{"formula": "Sr4Bi2O", "sg": "I4mm", "case": "(101) surface", "xc": "r²SCAN+rVV10", "surface energy per unit area [J m-2]": 0.78}
{"formula": "Mn2VGe(331)", "sg": "Fm-3m, cubic", "xc": "r²SCAN+rVV10", "surface energy per unit area [J m-2]": 1.92}
{"formula": "ZrS3", "sg": "P21/m", "case": "(101) surface", "xc": "r²SCAN+D4", "surface energy per unit area [J m-2]": 0.36}
{"formula": "Nb5C2(001)", "sg": "C2/c, monoclinic", "xc": "r²SCAN", "surface energy per unit area [J m-2]": 2.49}
{"formula": "Sc5Hf3N8(01-12)", "sg": "R-3m, rhombohedral", "xc": "r²SCAN+rVV10", "surface energy per unit area [J m-2]": 1.83}
{"formula": "UHf4N5(01-12)", "sg": "R-3m, rhombohedral", "xc": "r²SCAN", "surface energy per unit area [J m-2]": 2.44}
{"formula": "CsCl-type ThBi(110)", "xc": "r²SCAN+rVV10", "surface energy per unit area [J m-2]": 0.88}
{"formula": "Mg2CdWO6(001)", "sg": "P21, monoclinic", "xc": "r²SCAN", "surface energy per unit area [J m-2]": 1.16}
{"formula": "CaAu", "sg": "Cmcm", "case": "(150) surface", "xc": "r²SCAN+rVV10", "surface energy per unit area [J m-2]": 0.89}
{"formula": "BaPd2As2", "sg": "I4/mmm", "case": "(118) surface", "xc": "r²SCAN", "surface energy per unit area [J m-2]": 0.79}
{"formula": "Cu2BeSiTe4(112)", "sg": "I-42m, tetragonal", "xc": "r²SCAN", "remark": "may be polar", "surface energy per unit area [J m-2]": 0.45}
{"formula": "Hg2CdSe2S(100)", "sg": "Cmc21, orthorhombic", "xc": "r²SCAN", "surface energy per unit area [J m-2]": 0.16}
{"formula": "BaTe3", "sg": "P-421m", "case": "(100) surface", "xc": "r²SCAN", "surface energy per unit area [J m-2]": 0.27}
{"formula": "La12Y11GaO24(O2)12(100)", "sg": "Cm, monoclinic", "xc": "r²SCAN", "surface energy per unit area [J m-2]": 0.94}
{"formula": "Y3BiO6(11-20)", "sg": "R-3, rhombohedral", "xc": "r²SCAN", "surface energy per unit area [J m-2]": 0.92}
{"formula": "ReB2-type manganese diboride(10-10)", "xc": "r²SCAN", "surface energy per unit area [J m-2]": 2.80}
{"formula": "Cd2Ga2O5(10-11)", "sg": "R3m, rhombohedral", "xc": "r²SCAN", "surface energy per unit area [J m-2]": 0.71}
{"formula": "Ca3MoO6(21-34)", "sg": "R-3, rhombohedral", "xc": "r²SCAN+rVV10", "surface energy per unit area [J m-2]": 1.11}
{"formula": "TiPt7", "sg": "I4/mmm", "case": "(114) surface", "xc": "r²SCAN", "surface energy per unit area [J m-2]": 1.80}
{"formula": "Ti2Sn3O10(100)", "sg": "P-421m, tetragonal", "xc": "r²SCAN", "surface energy per unit area [J m-2]": 1.21}
{"formula": "Mg16TiSn7Ge8P32", "sg": "I-4", "case": "(110) surface", "xc": "r²SCAN", "surface energy per unit area [J m-2]": 0.81}
{"formula": "eta-W4Co2C(111)", "xc": "r²SCAN", "surface energy per unit area [J m-2]": 2.86}
{"formula": "Sc6MgRu5(011)", "sg": "Immm, orthorhombic", "xc": "r²SCAN", "surface energy per unit area [J m-2]": 1.55}
{"formula": "C15 HfFe2(100)", "sg": "Fd-3m, cubic", "xc": "r²SCAN", "surface energy per unit area [J m-2]": 2.74}